Task: estimate the r²SCAN result for an O atom (bonded to 1 In and 2 Ga at 1.83 to 2.12 Å) in amorphous indium gallium oxide with an atomic In:Ga ratio of 1:5 (defect-free, quenched sample 6) (remark: such values missed their lab check; a learned potential made the glass).
Answer: C_Q (e²qQ/h) of ¹⁷O 4.40 MHz and EFG asymmetry parameter η 0.56

Task: estimate the HSE06 on r2SCAN geometries result for an O atom (bonded to 1 In, 1 Ga and 1 Zn; to 2 In, 1 Ga and 1 Zn without the defect; 3.68 Å from the defect) at interstitial H (charge -1; as a hydroxyl; nearest metals Zn at 2.5 Å, Ga at 2.5 Å, Ga at 2.6 Å, Zn at 2.9 Å and Ga at 3.1 Å) in amorphous 1:2:1 indium-gallium-zinc oxide (remark: such values missed their lab check; a learned potential made the glass; it may ionize in a larger cell; metals trap two of the electrons, and in HSE06 such forms are almost never as stable as charge +1; includes a lasting rearrangement of the glass).
Answer: C_Q (e²qQ/h) of ¹⁷O 6.17 MHz

Q: What does HSE06 on r2SCAN geometries give for an O atom (bonded to 2 In and 2 Zn; 3.64 Å from the defect) at an O vacancy holding two H (charge 0; as two H on metals; the missing O was bonded to 2 In, 1 Ga and 1 Zn; nearest metals In at 2.0 Å, In at 2.2 Å, Ga at 2.3 Å, Zn at 2.8 Å and Ga at 3.3 Å) in amorphous 3:1:2 indium-gallium-zinc oxide (remark: such values missed their lab check; a learned potential made the glass; includes a lasting rearrangement of the glass)?
A: The C_Q (e²qQ/h) of ¹⁷O is 1.67 MHz.

Q: What does HSE06 on r2SCAN geometries give for an O atom (bonded to 2 In and 1 Ga; 2.29 Å from the defect) at an O vacancy holding two H (charge +2; as one H on metal and a hydroxyl; the missing O was bonded to 3 Ga; nearest metals Ga at 1.9 Å, Ga at 2.0 Å, Ga at 2.4 Å, In at 3.3 Å and Ga at 3.3 Å) in amorphous indium gallium oxide with an atomic In:Ga ratio of 1:1 (remark: such values missed their lab check; a learned potential made the glass)?
A: The C_Q (e²qQ/h) of ¹⁷O is -3.77 MHz.

Task: estimate the LAK on r2SCAN geometries result for an O atom (bonded to 3 In and 1 Zn; 2.47 Å from the defect) at an O vacancy holding one H (charge +1; as H on metal; the missing O was bonded to 3 In; nearest metals In at 2.0 Å, In at 2.0 Å, In at 2.2 Å, Zn at 3.3 Å and In at 3.6 Å) in amorphous indium zinc oxide with an atomic In:Zn ratio of 5:1 (remark: such values missed their lab check; a learned potential made the glass).
Answer: C_Q (e²qQ/h) of ¹⁷O -2.48 MHz

Q: What does HSE06 on r2SCAN geometries give for an O atom (bonded to 2 Ga and 2 Zn; 3.00 Å from the defect) at an O vacancy with one H 2.0 Å away (charge -1; as H on metal; the missing O was bonded to 1 In and 2 Ga; the metals nearest to the vacant site are In at 1.5 Å, Ga at 2.0 Å, Ga at 2.6 Å, Zn at 3.3 Å and Ga at 3.4 Å) in amorphous 2:3:1 indium-gallium-zinc oxide (remark: such values missed their lab check; a learned potential made the glass; it may ionize in a larger cell; metals trap two of the electrons, and in HSE06 such forms are almost never as stable as charge +1)?
A: The C_Q (e²qQ/h) of ¹⁷O is -2.77 MHz.

Q: What does HSE06 on r2SCAN geometries give for an O atom (bonded to 1 Ga and 2 Zn at 1.83 to 1.85 Å) in amorphous gallium zinc oxide with an atomic Ga:Zn ratio of 1:2 (defect-free, quenched sample 7) (remark: such values missed their lab check; a learned potential made the glass)?
A: The C_Q (e²qQ/h) of ¹⁷O is 5.65 MHz.

Q: What does HSE06 on r2SCAN geometries give for an O atom (bonded to 3 In and 2 Zn at 2.11 to 2.32 Å) in amorphous indium zinc oxide with an atomic In:Zn ratio of 1:2 (defect-free, quenched sample 5) (remark: such values missed their lab check; a learned potential made the glass)?
A: The C_Q (e²qQ/h) of ¹⁷O is -2.35 MHz.

Q: What does r²SCAN give for an O atom (bonded to 2 In and 1 Ga; 3.23 Å from the defect) at interstitial H (charge +1; as a hydroxyl; nearest metals In at 2.3 Å, In at 2.5 Å, In at 2.8 Å, In at 2.8 Å and In at 2.8 Å) in amorphous indium gallium oxide with an atomic In:Ga ratio of 2:1 (remark: such values missed their lab check; a learned potential made the glass)?
A: The C_Q (e²qQ/h) of ¹⁷O is 3.68 MHz and the EFG asymmetry parameter η is 0.42.

Task: estimate the HSE06 on r2SCAN geometries result for an O atom (bonded to 2 In and 2 Ga; to 1 In, 2 Ga and 1 Zn without the defect; 3.00 Å from the defect) at an O vacancy (charge 0; the missing O was bonded to 1 In and 2 Ga; nearest metals In at 1.2 Å, Ga at 1.6 Å, Ga at 3.2 Å, Ga at 3.3 Å and Ga at 3.4 Å) in amorphous 1:4:1 indium-gallium-zinc oxide (remark: such values missed their lab check; a learned potential made the glass; includes a lasting rearrangement of the glass).
Answer: C_Q (e²qQ/h) of ¹⁷O -4.73 MHz

Q: What does HSE06 on r2SCAN geometries give for an O atom (bonded to 2 In and 2 Zn; 2.55 Å from the defect) at an O vacancy (charge +2; the missing O was bonded to 4 In; nearest metals In at 2.2 Å, In at 2.3 Å, In at 2.4 Å, In at 2.8 Å and Zn at 3.2 Å) in amorphous indium zinc oxide with an atomic In:Zn ratio of 1:1 (remark: such values missed their lab check; a learned potential made the glass)?
A: The C_Q (e²qQ/h) of ¹⁷O is 3.66 MHz.

Task: estimate the HSE06 on r2SCAN geometries result for an O atom (bonded to 4 In at 2.11 to 2.24 Å) in amorphous 10:1:1 indium-gallium-zinc oxide (defect-free, quenched sample 7) (remark: such values missed their lab check; a learned potential made the glass).
Answer: C_Q (e²qQ/h) of ¹⁷O -2.58 MHz

Q: What does HSE06 on r2SCAN geometries give for an O atom (bonded to 3 In; 3.10 Å from the defect) at an O vacancy (charge +2; the missing O was bonded to 2 In and 2 Zn; nearest metals Zn at 2.2 Å, In at 2.5 Å, Zn at 2.6 Å, In at 2.7 Å and Zn at 3.6 Å) in amorphous 3:1:1 indium-gallium-zinc oxide (remark: such values missed their lab check; a learned potential made the glass)?
A: The C_Q (e²qQ/h) of ¹⁷O is 5.76 MHz.

Task: estimate the r²SCAN result for an O atom (bonded to 3 In and 2 Zn; to 3 In and 1 Zn without the defect; 3.96 Å from the defect) at an O vacancy holding one H (charge -1; as H on metal; the missing O was bonded to 1 In, 2 Ga and 1 Zn; nearest metals Ga at 1.8 Å, In at 1.9 Å, Ga at 2.3 Å, Zn at 2.3 Å and Ga at 3.5 Å) in amorphous 3:2:1 indium-gallium-zinc oxide (remark: such values missed their lab check; a learned potential made the glass; metals trap two of the electrons, and in HSE06 such forms are almost never as stable as charge +1).
Answer: C_Q (e²qQ/h) of ¹⁷O 1.61 MHz and EFG asymmetry parameter η 0.29

Task: estimate the LAK on r2SCAN geometries result for an O atom (bonded to 2 Ga and 1 Zn; 3.83 Å from the defect) at interstitial H (charge -1; as H on metal; nearest metals Ga at 1.6 Å, Zn at 1.8 Å, Ga at 2.9 Å, Ga at 3.2 Å and Zn at 3.2 Å) in amorphous Ga-Zn oxide (Ga:Zn = 2:1) (remark: such values missed their lab check; a learned potential made the glass; usually not the lowest form at this charge).
Answer: C_Q (e²qQ/h) of ¹⁷O -4.57 MHz

Q: What does HSE06 on r2SCAN geometries give for an O atom (bonded to 1 In, 1 Ga and 1 Zn; 3.17 Å from the defect) at interstitial H (charge +1; as a hydroxyl; nearest metals Ga at 2.6 Å, In at 2.7 Å, In at 2.7 Å, Ga at 3.0 Å and Zn at 3.4 Å) in InGaZnO4 (amorphous) (remark: such values missed their lab check; a learned potential made the glass; includes a lasting rearrangement of the glass)?
A: The C_Q (e²qQ/h) of ¹⁷O is 4.20 MHz.

Task: estimate the HSE06 on r2SCAN geometries result for an O atom (bonded to 3 In; 2.81 Å from the defect) at an O vacancy (charge 0; the missing O was bonded to 1 In, 1 Ga and 1 Zn; nearest metals Ga at 1.6 Å, In at 1.6 Å, Zn at 2.0 Å, In at 3.3 Å and Zn at 3.4 Å) in amorphous 2:1:2 indium-gallium-zinc oxide (remark: such values missed their lab check; a learned potential made the glass).
Answer: C_Q (e²qQ/h) of ¹⁷O 5.32 MHz

Q: What does LAK on r2SCAN geometries give for an O atom (bonded to 2 Ga and 1 Zn; 2.99 Å from the defect) at an O vacancy (charge +2; the missing O was bonded to 1 Ga and 2 Zn; nearest metals Zn at 2.3 Å, Zn at 2.4 Å, Zn at 2.9 Å, Ga at 3.0 Å and Ga at 3.1 Å) in amorphous 1:3:6 indium-gallium-zinc oxide (remark: such values missed their lab check; a learned potential made the glass; includes a lasting rearrangement of the glass)?
A: The C_Q (e²qQ/h) of ¹⁷O is 4.39 MHz.

Task: estimate the HSE06 on r2SCAN geometries result for an O atom (bonded to 3 Ga at 1.87 to 1.89 Å) in amorphous Ga-Zn oxide (Ga:Zn = 5:1) (defect-free, quenched sample 5) (remark: such values missed their lab check; a learned potential made the glass).
Answer: C_Q (e²qQ/h) of ¹⁷O 6.02 MHz

Task: estimate the LAK on r2SCAN geometries result for an O atom (bonded to 2 In and 2 Zn; 2.61 Å from the defect) at interstitial H (charge -1; as a hydroxyl; nearest metals Ga at 2.3 Å, Zn at 2.6 Å, Ga at 2.6 Å, In at 2.8 Å and In at 2.8 Å) in amorphous 2:1:3 indium-gallium-zinc oxide (remark: such values missed their lab check; a learned potential made the glass; metals trap two of the electrons, and in HSE06 such forms are almost never as stable as charge +1; includes a lasting rearrangement of the glass).
Answer: C_Q (e²qQ/h) of ¹⁷O 0.87 MHz

Q: What does LAK on r2SCAN geometries give for an O atom (bonded to 3 Ga; 3.41 Å from the defect) at interstitial H (charge +1; as a hydroxyl; nearest metals Ga at 2.4 Å, Ga at 2.5 Å, Ga at 2.5 Å, Ga at 2.6 Å and Ga at 3.0 Å) in amorphous Ga2O3 (remark: such values missed their lab check; a learned potential made the glass)?
A: The C_Q (e²qQ/h) of ¹⁷O is 4.91 MHz.

Task: estimate the LAK on r2SCAN geometries result for an O atom (bonded to 1 Ga and 2 Zn; 2.92 Å from the defect) at interstitial H (charge -1; as a hydroxyl; nearest metals Zn at 2.2 Å, Zn at 2.3 Å, Zn at 2.3 Å, Zn at 2.4 Å and Zn at 2.5 Å) in amorphous gallium zinc oxide with an atomic Ga:Zn ratio of 1:5 (remark: such values missed their lab check; a learned potential made the glass; it may ionize in a larger cell; metals trap two of the electrons, and in HSE06 such forms are almost never as stable as charge +1).
Answer: C_Q (e²qQ/h) of ¹⁷O 4.44 MHz

Q: What does HSE06 on r2SCAN geometries give for an O atom (bonded to 1 In, 2 Ga and 1 Zn at 1.96 to 2.16 Å) in amorphous 1:3:2 indium-gallium-zinc oxide (defect-free, quenched sample 8) (remark: such values missed their lab check; a learned potential made the glass)?
A: The C_Q (e²qQ/h) of ¹⁷O is -3.13 MHz.

Q: What does r²SCAN give for an O atom (bonded to 1 In and 3 Ga at 1.86 to 2.32 Å) in amorphous indium gallium oxide with an atomic In:Ga ratio of 1:2 (defect-free, quenched sample 6) (remark: such values missed their lab check; a learned potential made the glass)?
A: The C_Q (e²qQ/h) of ¹⁷O is -4.46 MHz and the EFG asymmetry parameter η is 0.66.

Task: estimate the r²SCAN result for an O atom (bonded to 3 In and 1 Zn; 3.39 Å from the defect) at an O vacancy holding two H (charge 0; as two H on metals; the missing O was bonded to 1 In, 2 Ga and 1 Zn; nearest metals Ga at 1.7 Å, Zn at 1.8 Å, In at 2.2 Å, Ga at 3.1 Å and In at 3.7 Å) in amorphous 2:1:1 indium-gallium-zinc oxide (remark: such values missed their lab check; a learned potential made the glass).
Answer: C_Q (e²qQ/h) of ¹⁷O 2.54 MHz and EFG asymmetry parameter η 0.25

Q: What does LAK on r2SCAN geometries give for an O atom (bonded to 3 In; 3.61 Å from the defect) at two interstitial H from a split H2 (charge 0; as one H on metal and a hydroxyl; the metals nearest to either H are In at 1.9 Å, In at 2.1 Å, In at 2.6 Å, In at 2.6 Å and In at 3.1 Å) in In2O3 (amorphous) (remark: such values missed their lab check; a learned potential made the glass; includes a lasting rearrangement of the glass)?
A: The C_Q (e²qQ/h) of ¹⁷O is 2.43 MHz.

Q: What does HSE06 on r2SCAN geometries give for an O atom (bonded to 2 In and 2 Zn; 2.51 Å from the defect) at interstitial H (charge -1; as a hydroxyl; nearest metals Zn at 2.5 Å, Zn at 2.6 Å, Zn at 2.6 Å, In at 2.7 Å and In at 2.8 Å) in amorphous In-Zn oxide (In:Zn = 2:1) (remark: such values missed their lab check; a learned potential made the glass; it may ionize in a larger cell; metals trap two of the electrons, and in HSE06 such forms are almost never as stable as charge +1)?
A: The C_Q (e²qQ/h) of ¹⁷O is -2.20 MHz.

Task: estimate the r²SCAN result for an O atom (bonded to 2 In and 2 Zn; 3.34 Å from the defect) at interstitial H (charge +1; as a hydroxyl; nearest metals Zn at 2.4 Å, In at 2.5 Å, Zn at 2.5 Å, In at 2.6 Å and Zn at 3.0 Å) in amorphous In-Zn oxide (In:Zn = 1:3) (remark: such values missed their lab check; a learned potential made the glass).
Answer: C_Q (e²qQ/h) of ¹⁷O 1.23 MHz and EFG asymmetry parameter η 0.72

Task: estimate the HSE06 on r2SCAN geometries result for an O atom (bonded to 1 Ga and 3 Zn at 1.87 to 2.14 Å) in amorphous Ga-Zn oxide (Ga:Zn = 1:1) (defect-free, quenched sample 3) (remark: such values missed their lab check; a learned potential made the glass).
Answer: C_Q (e²qQ/h) of ¹⁷O 3.02 MHz

Task: estimate the LAK on r2SCAN geometries result for an O atom (bonded to 1 In and 2 Ga; 2.89 Å from the defect) at an O vacancy holding one H (charge -1; as H on metal; the missing O was bonded to 2 In, 1 Ga and 1 Zn; nearest metals Ga at 1.8 Å, In at 2.1 Å, In at 2.2 Å, Zn at 2.2 Å and In at 3.5 Å) in amorphous In-Ga-Zn oxide (In:Ga:Zn = 5:1:3) (remark: such values missed their lab check; a learned potential made the glass; it may ionize in a larger cell; metals trap two of the electrons, and in HSE06 such forms are almost never as stable as charge +1).
Answer: C_Q (e²qQ/h) of ¹⁷O 5.20 MHz